orthorhombic Nb$_3$MoRu in Cmcm, No. 63 by r2SCAN → interband ε$_2$ at 3 eV 24, interband ε$_2$ at 5 eV 17
orthorhombic Ca$_2$AlF$_7$ in Pnma, No. 62 by r2SCAN → shear elastic modulus 21.1 GPa, Young modulus 58.1 GPa, Poisson's coefficient ν 0.38, ρ$_{calc}$ 3.12 g/cm3, bulk modulus −V(∂P/∂V) 77.7 GPa, universal elastic anisotropy index 17
orthorhombic LaNiSn in Pnma, No. 62 by r2SCAN → electronic density of states at the Fermi level N(E$_F$) 0.68 per eV per atom
cubic Fr$_2$LiYbCl$_6$ in Fm-3m, No. 225 by r2SCAN+rVV10 → ytterbium 5d occupation number per atom 1.9, ytterbium 4f occupation number per atom 13.1, centroid of the occupied Yb 4f PDOS (E$_{VBM}$ = 0) -1.52 eV, chlorine 3p occupation number per atom 5.6, centroid of the occupied Cl 3p PDOS (E$_{VBM}$ = 0) -1.14 eV
tetragonal Ba$_3$In$_2$O$_5$Cl$_2$ in I4/mmm, No. 139 by r2SCAN → m$_h$* (ab plane) 0.57 m_0
orthorhombic CaLaAuTe$_3$ in Cmcm, No. 63 by r2SCAN+rVV10 → centroid of the occupied Te 5s PDOS (E$_{VBM}$ = 0) -10.96 eV, tellurium 5p occupation number per atom 4.7, centroid of the occupied Te 5p PDOS (E$_{VBM}$ = 0) -2.41 eV
FePdPtAu in P4mm by r2SCAN → magnitude of the Fe spin magnetic moment with spin-orbit coupling 3.41 μB, magnitude of the Pd spin magnetic moment with spin-orbit coupling 0.28 μB, magnitude of the Pt spin magnetic moment with spin-orbit coupling 0.35 μB, net spin magnetic moment including spin–orbit interaction 3.95 μB per formula unit
CoPd2Te6 in P-31m by r2SCAN+rVV10 → bulk resistivity times mean free path along the axis where the product is largest 25.4 ×10⁻¹⁶ Ω m²